First-principles data

According to r2SCAN, a neutral Li vacancy in Li6Zr6HCl18 in P1 (site 1a at 0.88 0.07 0.63, Li-rich) has a defect formation energy of 2.05 eV.